Within r2SCAN-D4/SMD//B3LYP-D4, the aqueous cleavage of the B-O bond of B(OH)2-OPO(OH)2 (a cluster model of borophosphosilicate glass) by HF with H3O⁺ (with 3 extra waters treated explicitly, 1 mol L⁻¹ preassembled etchant, via an associative path other than the lowest path identified) (remark: this method missed its lab check) is found to have a Gibbs energy of activation at 25 °C taken as the largest increase from the reactants or any preceding minimum of 29.1 kJ/mol.
Within r2SCAN-D4/SMD//B3LYP-D4, Si-N bond breaking by acid hydrolysis (H3O⁺ in water, Si3N4 cluster model Si(NH2)3-NHSiF3) (microsolvated by 3 extra waters, 1 mol/L etchant, associative route) (remark: this method missed its lab check; probably overstates the barrier, as another protonated group would leave first; ωB97M-V's Si-N barriers are far below those from measured etch rates) is found to have a Gibbs energy of activation at 25 °C taken as the largest increase from the reactants or any preceding minimum of 99.5 kJ/mol and a log10 k (Eyring, per bond, k in s⁻¹, 25 °C, 1 M etchant) of -4.6.